{"compound": "In2GaSb3", "space_group": "Imm2", "system": "(010) surface, 20.7 Å film", "method": "PW91", "specific surface energy [J/m²]": 0.4}
{"compound": "(110) gallium(III) antimonide-I surface", "system": "13.0 Å film", "method": "r2SCAN", "specific surface energy [J/m²]": 0.6}
{"compound": "(001) RuCo6 surface", "space_group": "C2/m, monoclinic", "system": "16.4 Å film", "method": "PBEsol", "specific surface energy [J/m²]": 3.2}
{"compound": "(001) MnP-type vanadium(II) sulfide surface", "system": "8.6 Å film", "method": "PET-OMat-S (machine-learned potential)", "specific surface energy [J/m²]": 0.9}